Computed values

At the r2SCAN meta-GGA level, Al substituting for Ru at the coincidence interface of RuAl(110) with O-terminated α-quartz SiO2(0001) (substituting on the most compressed Ru site, one antisite atom per 1.26 nm², matched at 10:6 surface cells, rotated by 0°, SiO2 strained by 1.1% and -1%) (remark: not checked against measurements; an idealized interface, with no sites tried inside the SiO2; the partner has distorted; the host has moments that may be an artifact; the interface was relaxed in a higher electronic state) shows a segregation energy E_seg (zero: solute substituting in bulk RuAl, negative: bound) of -0.32 eV.